Simulation summary

* Si(100)-(2×1) fully terminated by H–Si–Si–OH dimers, all oriented the same way along the row, reaction O-H* + ZrCl4 → O-ZrCl3* + HCl (first ligand exchange), 1.18 nm² cell: r2SCAN+rVV10 (remark: its k-points omit Γ, so the gap may be too wide) vacuum-referenced highest occupied level of the unreacted slab -4.94 eV, vacuum-aligned lowest empty level of the slab before the surface reaction -3.39 eV, highest occupied level of the slab relative to the vacuum level after the reaction and removal of any gaseous product -5.98 eV